Simulation summary

rhombohedral AlIn₃O₆ (R3̄), ion: Cu, by: interstitial, directions: 1
functional: a learned potential (on structures that it relaxed and DFT didn't)
migration barrier for interstitial Cu along the easiest path, by a learned potential: 0.73 eV

cubic Zn₄TeS₃ (P4̄3m), (210) face
functional: r²SCAN
surface energy: 0.71 J/m²